Computed values

* NiCoTe₄ [P3̄m1, no. 164], m/n superlattice, m = 2, n = 2: r2SCAN calculated E_gap 0.00 eV
* ordered In₀.₅Ga₀.₅Sb [P3m1, no. 156], m/n superlattice, m = 1, n = 1: SCAN calculated E_gap 0.00 eV [experiment: In0.5Ga0.5Sb (alloy, F-43m): band gap = 0.43 eV]